Calculated properties

α-quartz SiO2(0001) with 9.7 F per nm², recoil ejection of O from the surface, PKA: O with 2 O–Si bonds to the surface, depth from topmost atom: 1.87 Å, E$_{PKA}$ = 12.62 eV, direction: outward normal, cell: 1.44 nm², temperature: 0 K, one trajectory by r²SCAN molecular dynamics → magnetic moment within the O's atomic spheres (at 4.5 fs) 0.00 μB, magnetic moment within the O's atomic spheres (at 9.67 fs) 0.00 μB, magnetic moment within the O's atomic spheres (at 16.24 fs) 0.44 μB, magnetic moment within the O's atomic spheres (at 25.05 fs) 1.19 μB, magnetic moment within the O's atomic spheres (at 34.27 fs) 1.31 μB, magnetic moment within the O's atomic spheres (at 48.98 fs) 1.40 μB
initially bare TiN(100), then modified (N replaced by O: 8.4 per nm²), recoil ejection of O from the surface, PKA: O with 5 O–Ti bonds to the surface, depth from topmost atom: 0.18 Å, E$_{PKA}$ = 9.712 eV, direction: outward normal, cell: 0.71 nm², temperature: 0 K, one trajectory by r²SCAN molecular dynamics → magnetic moment within the O's atomic spheres (at 49.93 fs) 1.10 μB, magnetic moment within the O's atomic spheres (at 60.57 fs) 1.16 μB
rearranged form of bare β-Ga2O3(010), recoil ejection of O from the surface, kick along the outward normal to the O atom, which has 2 O-Ga bonds to the surface and is outermost, 1.37 nm² cell at 0 K, one trajectory after a recoil of 8.276 eV by r²SCAN molecular dynamics → magnetic moment within the O's atomic spheres (at 73.04 fs) 1.46 μB
adsorbate-free monoclinic HfO$_{2}$($\bar{1}$11), recoil ejection of O from the surface, kick 25° from the outward normal at a random open azimuth to the O atom, which has 2 O-Hf bonds to the surface and is outermost, 1.31 nm² cell at 0 K, one trajectory after a recoil of 11.14 eV by r²SCAN molecular dynamics → magnetic moment within the O's atomic spheres (at 5.62 fs) 0.00 μB, magnetic moment within the O's atomic spheres (at 11.32 fs) 0.00 μB, magnetic moment within the O's atomic spheres (at 20.02 fs) 0.96 μB, magnetic moment within the O's atomic spheres (at 28.97 fs) 1.04 μB, magnetic moment within the O's atomic spheres (at 40.68 fs) 1.12 μB, magnetic moment within the O's atomic spheres (at 53.57 fs) 1.18 μB